Computed values

MACE-MPA-0 (machine-learned potential) run on nickeline (NiAs) (P63/mmc), -3% biaxial strain in the (0001) plane finished: E_strained − E_unstrained = 23.78 meV/atom, half-trace of the in-plane stress tensor (compression negative) = -8.037 GPa
PET-OMAD-S+D3(BJ) (machine-learned potential) run on hafnium tin platinum sulfide (Hf2SnPtS8) (P2/m, monoclinic), -1.6% uniaxial strain along [100] finished: E_strained − E_unstrained = 2.080 meV/atom, axial stress under uniaxial loading (tensile positive) = -2.085 GPa